Computed values

| Formula | Case | Theory | Remark | Result |
|---|---|---|---|---|
| low-density a-InGaZnO4 (ρ = 5.24 g/cm³) | O atom (bonded to 2 In and 1 Ga; 3.71 Å from the defect) at an O vacancy holding one H (charge +1; as H on metal; the missing O was bonded to 2 In and 2 Zn; nearest metals In at 2.2 Å, Zn at 2.3 Å, Zn at 3.2 Å, In at 3.3 Å and Ga at 3.5 Å) | HSE06 on r2SCAN geometries | such values missed their lab check; a learned potential made the glass; includes a lasting rearrangement of the glass | oxygen-17 quadrupolar coupling C_Q 5.40 MHz |
| HNEtMe adsorbed on α-quartz SiO2(0001) with 9.7 geminal silanols per nm² | coverage 0.70 per nm², reacted: C3H10N (with H from the surface, unbound) | ωB97M-V//r2SCAN+rVV10 | the same calculation in r2SCAN+rVV10 missed its lab check; other products may be lower | energy change on reactive adsorption of the gas-phase molecule (negative if exothermic) -0.76 eV |